When Co4 Nb2 Pt1 W1 in Pmmm, orthorhombic is calculated with r²SCAN, the DOS within ~0.2 eV of EF is 0.740 states/eV per atom.
When Co1 Cu5 in P2/m, monoclinic (at the lattice parameters of AlCu₅) is calculated with optB86b-vdW, the DOS within ~0.2 eV of EF is 0.657 states/eV per atom, the spin polarization around the Fermi energy is -52.58 % and the max. atomic spin moment ms is 1.307 Bohr magnetons.
We ran HSE on C2 Ge2 Si3 Ta1 in P-4m2, tetragonal and found that its DOS within ~0.2 eV of EF is 0.292 states/eV per atom.
When Cd1 Cu2 S1 Sn1 Te3 in Cm, monoclinic is calculated with GGA-PBEsol, the DOS within ~0.2 eV of EF is 0.057 states/eV per atom.
We ran TM on Pt4 Rh5 in I4/mmm, tetragonal and found that its DOS within ~0.2 eV of EF is 1.751 states/eV per atom.
We ran PBEsol+SOC on Ac2 Fe1 Na1 Se6 in Fm-3m, cubic and found that its DOS within ~0.2 eV of EF is 0.790 states/eV per atom, its max. atomic spin moment ms is 1.946 Bohr magnetons and its largest magnitude of the atomic orbital moment μL is 0.088 Bohr magnetons.
When KPrS2 in R-3m is calculated with GGA-PBEsol (remark: doubtful: the cells may be in different spin or electronic states, so their differences needn't come from the stated change), the DOS within ~0.2 eV of EF is 2.063 states/eV per atom and the average Fermi velocity is 0.432 10⁵ m/s.
When lanthanum antimonide in P4/mmm, tetragonal is calculated with DFT-LDA, the DOS within ~0.2 eV of EF is 0.948 states/eV per atom and the average Fermi velocity is 3.527 10⁵ m/s.
When Co1 Hf6 Ir1 in I4/mmm, tetragonal is calculated with BEEF-vdW, the DOS within ~0.2 eV of EF is 0.956 states/eV per atom, the spin polarization around the Fermi energy is -8.90 % and the max. atomic spin moment ms is 1.063 Bohr magnetons.
We ran r2SCAN+SOC on Au2 La3 in P4/mbm, tetragonal and found that its DOS within ~0.2 eV of EF is 1.074 states/eV per atom and its energy relative to the I4/mmm phase is -49.83 meV per atom.
We ran HSE on 1T-PdSe2 in P-3m1 (+1.2% uniaxial strain along [0001]) and found that its DOS within ~0.2 eV of EF is 0.292 states/eV per atom and its average Fermi velocity is 4.765 10⁵ m/s.
We ran DFT-LDA on CsCl-type ThBi and found that its DOS within ~0.2 eV of EF is 1.067 states/eV per atom and its average Fermi velocity is 3.777 10⁵ m/s.